DFT results

PBEsol run on contact with 1 atomic layers of MgS sandwiched between Ti and InP(110) finished: log10 of the density of states at midgap = 14.25 per eV and cm², ideal work of separation = 1.68 J/m^2, index of interface behaviour S = 0.49
PBEsol run on contact with 2 atomic layers of MgSe sandwiched between Pt and InP(110) finished: log10 of the density of states at midgap = 13.32 per eV and cm², ideal work of separation = 1.24 J/m^2
PBEsol run on contact with 2 atomic layers of AlP sandwiched between Pt and GaP(110) finished: log10 of the density of states at midgap = 13.67 per eV and cm², ideal work of separation = 2.06 J/m^2, index of interface behaviour S = 0.14
PBEsol run on contact with 2 atomic layers of AlP sandwiched between La and GaP(110) finished: log10 of the density of states at midgap = 13.49 per eV and cm², ideal work of separation = 2.34 J/m^2
PBEsol run on Al on 3-plane AlP on Si(110) finished: log10 of the density of states at midgap = 13.17 per eV and cm², ideal work of separation = 2.05 J/m^2, index of interface behaviour S = 0.12
PBEsol run on Pt on 3-plane ZnS on Ge(110) finished: log10 of the density of states at midgap = 13.23 per eV and cm², ideal work of separation = 1.24 J/m^2
PBEsol run on La contact on GaP(110) with 3 monolayers of Si in between finished: log10 of the density of states at midgap = 13.49 per eV and cm², ideal work of separation = 2.80 J/m^2
PBEsol run on Pt contact on GaP(110) with 3 monolayers of Si in between finished: log10 of the density of states at midgap = 13.68 per eV and cm², ideal work of separation = 2.44 J/m^2
PBEsol run on contact with 3 atomic layers of MgS sandwiched between Ca and GaP(110) finished: log10 of the density of states at midgap = 12.38 per eV and cm², ideal work of separation = 1.46 J/m^2
PBEsol run on Ca contact to GaP(110) via H-capped 2-atomic-layer ZnS finished: log10 of the density of states at midgap = 12.66 per eV and cm², ideal work of separation = 1.47 J/m^2, index of interface behaviour S = 0.41
PBEsol run on (110)-oriented GaP covered with 2-plane Si, then As, then Al finished: log10 of the density of states at midgap = 13.50 per eV and cm², ideal work of separation = 1.31 J/m^2
PBEsol run on Ca on 3-plane Si on GaP(110) finished: log10 of the density of states at midgap = 13.32 per eV and cm², ideal work of separation = 3.00 J/m^2
PBEsol run on contact with 3 atomic layers of MgS sandwiched between Ca and GaAs(110) finished: log10 of the density of states at midgap = 12.56 per eV and cm², ideal work of separation = 1.32 J/m^2
PBEsol run on (110)-oriented GaP covered with 1-plane Si, then H, then Ag finished: log10 of the density of states at midgap = 13.60 per eV and cm², ideal work of separation = 0.282 J/m^2